DFT results

A surface Si atom (bonded to H and 2 Si, and to C of the adsorbate; 0.1 Å above the adsorbate-free surface's top heavy atom; one of 2 alike) beside reacted 3-hexyne (inserted into a surface Si-Si bond) on H–Si(100)(2×1) with one Si–H bond per dimer atom (adsorbed at a surface density of 0.85 × 10¹⁴ per cm²) was studied in r2SCAN+rVV10 (remark: other products may be lower), where its d(Si–H) equals 1.50 Å, its smallest bonded Si–Si distance equals 2.35 Å, its largest bond length d(Si–Si) equals 2.36 Å and its surface–adsorbate Si–C bond length equals 1.89 Å.